Computed values

r2SCAN run on LaIn2 in Fd-3m, no. 227 finished: density of states at the Fermi level = 0.66 per eV per atom
r2SCAN run on ScAuAl in Pnma, no. 62 finished: imaginary dielectric function ε2 (interband only) at 3 eV = 9.5, imaginary dielectric function ε2 (interband only) at 5 eV = 11
HSE06 run on Ni7Pt4 in P-1, no. 2 finished: theoretical band gap Eg = 0.00 eV
r²SCAN shifted to the HSE06 gap run on Na3OsN3 in Cmcm, no. 63 finished: refractive index na at 589 nm = 2.24, refractive index n along [010] at λ = 589 nm = 2.20, RI at 589 nm (along c) = 1.87
r2SCAN run on HfZr2TiN in P4/mmm, no. 123 finished: ⟨V_Bader⟩(Hf) = 25.4 Å3, ⟨V_Bader⟩(Zr) = 17.8 Å3, ⟨V_Bader⟩(Ti) = 14.2 Å3, ⟨V_Bader⟩(N) = 12.3 Å3
r2SCAN run on GdY2N3 in P-3m1 finished: site-projected magnetic moment of Gd = 6.91 μB
r2SCAN run on SiAt4O12 in P-1 finished: theoretical minimum direct energy gap = 2.67 eV, theoretical band gap including spin-orbit coupling = 1.95 eV, theoretical smallest same-k valence-to-conduction gap with SOC = 2.29 eV
r²SCAN+U run on Mg3FeO4 in P21/m, no. 11 finished: C11 = 334 GPa, C12 = 87.0 GPa, C13 = 81.5 GPa, C22 = 289 GPa, C23 = 86.3 GPa, C33 = 349 GPa